compound  case  method  conduction-band effective mass [m0]  measured
cubic boron phosphide  -4.5% equibiaxial strain in (111), other strain components zero  GFN1-xTB (tight binding)  0.50  unstrained BP (zincblende, F-43m): electron mass 0.67 m_e (300 K)